Calculated properties

We ran r²SCAN on CuSi [Immm] and found that its net moment is 0.00 μB per atom.
When TlSr2ScV2O10 [P-1] is calculated with B3LYP, the net moment is 0.00 μB per atom.
We ran r²SCAN on KZr3Te2 [P4/mmm] and found that its net moment is 0.00 μB per atom.
We ran r²SCAN+rVV10 on Rb3Zr2I6Br [C2/c] and found that its net moment is 0.00 μB per atom.